{"compound": "monoclinic Ba2Ta2O7", "space_group": "C2/m", "system": "neutral tantalum monovacancy, 33-site supercell", "method": "DD-RSH-CAM", "calculated largest spacing between adjacent energy levels near the Fermi level [eV]": 6.054, "calculated E_LUMO − E_HOMO [eV]": 6.054, "total magnetic moment per cell [μB]": 1, "maximum spin magnetic moment on a single atom [μB]": 0.426}
{"compound": "monoclinic Rb2SbSnH", "space_group": "P21/m", "method": "r²SCAN", "ΔE_f [eV per atom]": -0.42}
{"compound": "orthorhombic Y2CoRh3B4C2", "space_group": "C222", "method": "GGA-PBEsol", "ΔE_f [eV per atom]": -0.59}
{"compound": "trigonal RaCd2As2 (11-20) surface", "space_group": "P-3m1", "system": "film thickness 6.8 Å", "method": "GGA-PBEsol", "γ_surf [J m⁻²]": 0.58}
{"compound": "monoclinic ordered Hf0.6Zr0.4S0.4Se1.6", "space_group": "Cm", "system": "two-dimensional crystal, 2 ML", "method": "TM", "E_vac − E_VBM [eV]": 5.77}
{"compound": "alpha-TeO2", "space_group": "P41212", "system": "(100) surface, 12.1 Å film", "method": "GGA-PBEsol", "E_vac − E_CBM [eV]": 2.88}
{"compound": "hexagonal Ca3MnGa3Ge2 (10-10) surface", "space_group": "P-62m", "system": "film thickness 6.0 Å", "method": "r²SCAN", "E_vac − E_F [eV]": 3.20}
{"compound": "tetragonal MgHfZr6", "space_group": "P4/mmm", "method": "N12", "average DOS within approximately ±0.4 eV of the Fermi level [states/eV per atom]": 1.241}